Compound; Space group; System; Functional; Result
L21 Au₂InZr; -; Zn dopant on an Au site, 1 in 16; HSE06; density of states within about 0.4 eV of the Fermi level 0.304 states/eV per atom
ordered Hf₂.₅Zr₀.₅N₂O₃; Cm, monoclinic; -; HSE06; "calculated widest gap near the Fermi level 4.317 eV; calculated gap between filled and empty levels 4.317 eV"
Zn2Ga3Al3; Immm; (010) surface, 9.9 Å film; PBEsol; work function 4.4 eV
Ir₃LaNi₂; P6/mmm, hexagonal; -; r2SCAN; density of states within about 0.4 eV of the Fermi level 0.865 states/eV per atom